binary-encounter-Bethe (BEB) theory on G0W0 levels//ωB97X-D3(BJ) gives gaseous ZnMe(O2CH) (name: (formato)(methyl)zinc) (remark: not checked against measurements) a total electron-impact ionization cross section Q_ion(100 eV) of 10.8 Å², a total electron-impact ionization cross section Q_ion(200 eV) of 9.53 Å², a total electron-impact ionization cross section Q_ion(500 eV) of 6.23 Å² and a total electron-impact ionization cross section Q_ion(1000 eV) of 3.99 Å².
r²SCAN-D4/SMD//B3LYP-D4 gives the aqueous cleavage of the Si-O bond of Si(OH)2-O in the ring Si(OH)2O(SiH2O) (a cluster model of strained SiO2) by HF with HCl (3 further explicit waters, etchant at 1 mol/L, its parts already together, associative path) (remark: this method missed its lab check) a ΔG of the reactant complex vs. separated reactants (25 °C) of 12.4 kJ mol⁻¹, a first transition-state free energy referenced to the reactants at infinite separation (silicon–fluorine bond formation, 25 °C) of 23.6 kJ mol⁻¹ and a free energy of the product complex with respect to the isolated reactants at 25 °C of -109.6 kJ mol⁻¹.
ωB97M-V/C-PCM//B3LYP-D4 predicts that the aqueous cleavage of the Si-C bond of Si(OH)F2-CH2SiH3 (a cluster model of SiC or SiCO) by water (helped by ethylenediamine) (1 M etchant, 3 more waters treated explicitly, associative channel) (remark: this method missed its lab check) has a largest free energy barrier at 25 °C measured from the reactants or any preceding minimum of 138.4 kJ mol⁻¹ and a decadic logarithm of the Eyring–Polanyi rate per bond in s⁻¹ at 25 °C with etchant at 1 mol dm⁻³ of -11.5.
rev-vdW-DF2 predicts that the band of the skeletal bend at N bonded to two C and Hf (mixed with the skeletal bend at Hf bonded to three N and Si; 3 modes per cell) at the reacting site after the step Si-H* + Hf(NEtMe)4 → Si-Hf(NEtMe)3* + HNEtMe on H-saturated Si₀.₅Ge₀.₅(100)-(2×1) with one H per dimerized surface atom (1.2 nm² per periodic cell) (remark: not checked against measurements; one random arrangement of the alloy; the product may have lower forms) has a per-cell infrared absorption intensity for light polarized normal to the surface of 11 km/mol.
r²SCAN molecular dynamics predicts that one impact of a neutral 35 eV Ar atom on GaN(0001) with 0.75 ML Cl (three per four top-layer Ga atoms) (perpendicular incidence, impact site 0.1 Å from the centre of the largest hollow among the top atoms, path missing Ga (0.1 Å below the top) by 0.89 Å and N (0.7 Å below the top) by 0.96 Å, slab temperature 0 K) (remark: one trajectory, not a mean) has a kinetic energy of the atoms remaining in or on the target in the last MD frame (544 fs) of 7.50 eV, an increase in potential energy at the end of the 544 fs run of 12.43 eV and an accumulated damping loss E_damp to the surrounding solid at the last time step (t = 544 fs) of 13.09 eV.
r²SCAN gives an extra Co atom in amorphous SiO2 of ordinary density, built by bond switching (charge +1, mean over cells) (remark: the glass is a bond-switching model) a Bader charge of Co at the highest-energy point of the migration path of 0.80 e, a M_tot (migration transition state) of 2 Bohr magnetons, a distance between Co and the closest neighboring atom in the activated state of migration of 1.97 Å and a saddle-point strain energy of the amorphous network during migration of 0.70 eV.
RPBE//rev-vdW-DF2 predicts that the reaction Ti(N(CH3)2)3(Cp)* → Ti(cyclo[CCHCHCHCH])(N(CH3)2)3* + H* on Si-terminated C54-TiSi2(111) precovered with 2.8 (Cp) per nm² (slab cell with a surface area of 1.82 nm²) (remark: the clean surface was searched harder than the layer; it binds differently on the clean surface) has a ΔΔE_TS (covered − clean, each vs. gas phase) of 1.75 eV.
DLPNO-CCSD(T)/CBS//B3LYP-D4 plus ωB97M-V/SMD solvation gives Si(SiH₃)₃-H + F⁻ (aqueous Si-H cleavage, Si cluster model) (microsolvated by 4 extra waters, 1 mol/L etchant, direct reaction without forming an adduct, not the most favorable path found) (remark: this method missed its lab check) a largest free energy barrier at 25 °C measured from the reactants or any preceding minimum of 145.8 kJ mol⁻¹.
r²SCAN + T-matrix predicts that a Sb substitutional on Al (Sb(Al)) in alpha-aluminum oxide (q = -2, Sb displaced from the lattice site after relaxation) (remark: not checked against measurements; the defect's scattering is probably a little low; a charged defect's resonance can depend on the cell's size; the change in the bonds probably reaches beyond the atoms calculated) has a lowest resonance frequency in phonon scattering from the phase shifts, including broad resonances of 4.0 THz.
rev-vdW-DF2//r²SCAN+rVV10 predicts that the reaction NH2* → NH* + H* (decomposition of an adsorbed fragment; the group's H moves to a surface C atom that is two bonds from its site) at two neighbouring top atoms (C-NH2 and bare C) on otherwise hydrogen-terminated diamond (111) (A_cell = 0.88 nm²) (remark: not checked against measurements) has a ΔE_r of 0.04 eV.
HSE predicts that the complex formed by a S substitutional on N and a Hf substitutional on Al (S(N)–Hf(Al)) in aluminum nitride (q = 0, S = 1, approx. C3v) has a total spin-up minus spin-down population of the Al atoms of 0.51 electrons, a total spin-up minus spin-down population of the Hf atoms of 0.91 electrons, a total spin-up minus spin-down population of the N atoms of 0.41 electrons and a total spin-up minus spin-down population of the S atoms of 0.18 electrons.
r²SCAN+rVV10 gives Sn at the coincidence interface of Mo(110) with two sheets of graphene (interfacial area of 1.12 nm² per solute, 16:22 surface-cell matching, rotated 6.2°, strains of -0.1% and -2.6% applied to the graphene) (remark: not checked against measurements; an idealized interface, with no sites tried inside the graphene) a free-surface segregation energy from a substitutional site in bulk Mo (negative if bound) (solute on the graphene fracture surface) of 2.35 eV.
HSE06 ΔSCF on r²SCAN geometries predicts that an O atom (neighbours Ga at 1.80 Å (which has 4 O), Ga at 1.86 Å (4 O), In at 2.22 Å (5 O)) in amorphous InGaO_x (In/Ga = 1/2) (undefected host, quenched structure no. 8) (remark: not checked against measurements; a learned potential made the glass) has an O 1s BE shift vs. mean O BE of the defect-free film of -0.21 eV.
PBEsol ΔSCF on r²SCAN+rVV10 geometries gives a surface Hf atom (bonded to 6 O and H, and to C of the adsorbate; 1.6 Å below the adsorbate-free surface's top heavy atom) beside intact adsorbed HfCp2Me2 on hydroxylated monoclinic HfO2(-111), with 2.3 terminal OH and 2.3 bridging OH per nm² (coverage 0.76 per nm²) (remark: its lab check passed, but had no case like this; its calibration, in a metal, may not carry over; less sure for a transition metal in a compound) an E_B(Hf 4f7/2) (adsorbate-free surface E_vac = 0, calibrated to one experimental line) of 21.11 eV.
r²SCAN+rVV10 predicts that the etch step (*N)(*O)2Si(NH2) + HF(g) + NH3(g) → (*N)(*O)SiF(NH2) + *OH + NH3(g) (HF breaking the Si-O back bond, with NH3 as the proton's relay) on amorphous Si₂N₂O surface with 1.7 NH₂/nm², 3.4 OH/nm² and 3.4 NH/nm² (reacting Si: initial d(Si-O) = 1.63, 1.64 Å, d(Si-N) = 1.71, 1.72 Å, 1.63 Å bond broken, 1.18 nm² supercell) (remark: a proton is already shared or passed in the adsorbed state; one patch of a glass that a learned potential made; one site of one small amorphous model; other bonds change too; the surface is metastable, as it has a lower form) has an E_coads(with ZPE) − E_coads(without ZPE) for both molecules before reaction of 0.23 eV.
r²SCAN gives Ag diffusion via vacancies in hexagonal palladium silicide (P6̄2m) (substitutional on the Pd site, paired with V_Pd) (remark: not checked against measurements) an impurity–vacancy binding energy (positive if attractive) of 0.02 eV.
transition-state theory on r²SCAN+rVV10 gives the reaction Ti-O + NH3 → Ti-NH2 + H-O of one molecule with one Ti-O bond in SrTiO₃ (amorphous) (for one 1.83 Å bond taken as typical, with O (coordinated to 2 Ti and 2 Sr, at 90°, 94° and 129° to the bond) displaced from the attacked Ti (5-fold coordinated by O)) (remark: not checked against measurements; a learned potential made the glass; other bonds change too; includes the molecule's move from another atom, where it may react more easily; the attacked bond doesn't fully break; no tunnelling or back reaction) a log10 of the frequency factor in s⁻¹ at 25 °C, zero-point term included of 15.0, a log10 of the frequency factor in s⁻¹ at 400 °C, zero-point term included of 13.8 and a log10 of the frequency factor in s⁻¹ at 900 °C, zero-point term included of 13.4.
one-shot HSE06 on r²SCAN+rVV10 orbitals and geometries predicts that a vacuum-separated HfO₂ (001) slab containing 6 cation layers and constructed from the monoclinic structure (space group P21/c) (2×1 cell, bare, 1 Al on Hf sites and 1 F on O sites per 53 Å² cell, dopants in the outermost cation layer) (remark: not checked against measurements; includes a lasting rearrangement of the host) has a solution energy per aluminium atom from corundum and HF, releasing monoclinic HfO₂ and H₂O of -1.739 eV per Al.
harmonic transition-state theory on RPBE//rev-vdW-DF2 gives the decomposition of surface-bound CCO to surface-bound C2 and O on Mo(321) already carrying 18.9 O adatoms per nm² (slab cell with a surface area of 1.11 nm²) (remark: the surface itself rearranges; the layer rearranges into a higher form than its reference, and a lower one may exist; an adsorbed state may be short-lived; the layer has a lower arrangement that the search missed; the barrier may be too high, as the path starts above the reactants' lowest state; counts from the reactant's rearranged layer; the top may be too high, as its layer is in a higher form than the reactant's; may include a further rebuilding of the surface) a log10 of the reverse reaction rate per site in s⁻¹ at unit coverages and 300 °C of -12.6.
r²SCAN with semicore states gives an O atom (bonded to 1 In, 1 Ga and 1 Zn at 1.91 to 2.16 Å) in a-In–Ga–Zn–O with cation ratio In:Ga:Zn = 2:1:1 (undefected host, quenched structure no. 8) (remark: such values missed their lab check; a learned potential made the glass) a ¹⁷O quadrupole coupling C_Q (eQV_zz/h) of 5.00 MHz.
r²SCAN+rVV10 gives antipolar orthorhombic (Pbca) ZrO2 with La on 6.25% of the cation sites and compensating vacancies on 1.56% of the O sites (clamped to the polar phase's (001) plane at -2% biaxial strain, in its own lowest orientation, one quasi-random Zr30La2O63 cell) (remark: not checked against measurements) a minimum pseudocubic lattice parameter of 4.985 Å, an intermediate-length cell edge in the pseudocubic setting of 5.194 Å and a long-axis lattice parameter of the pseudocubic cell of 5.299 Å.
r²SCAN predicts that a Si substitutional on W (Si(W)) in tetragonal ditungsten nitride (I4₁/amd) has a q_Bader(Si) of 1.05 e, a μ(Si) of 0 Bohr magnetons, a defect relaxation volume of 0.7 Å³ and a minimum Si-N distance of 1.75 Å.
r²SCAN predicts that one added water molecule (whole or as two hydroxyls) in amorphous In-Ga-Zn oxide (In:Ga:Zn = 1:2:1) (Fermi level at the conduction band minimum, against water vapour) (remark: a learned potential made the glass; not checked against measurements, and a related check on crystals missed; without dispersion) has a site-to-site scatter (1σ) of the formation energy next to voids, q = 0, two hydroxyls of 0.30 eV and a standard deviation over sites beside voids of the formation energy, charge 0, intact molecule of 0.24 eV.
PBEsol on r²SCAN geometries gives Os diffusion via vacancies in cubic nickel monoaluminide (Pm3̄m) (initial configuration Os on Al site plus V(Al), ground-state pair has Os shifted to the Ni site) (remark: not checked against measurements; a lower, disordered structure isn't counted) an impurity–vacancy binding energy (positive if attractive) of 0.18 eV.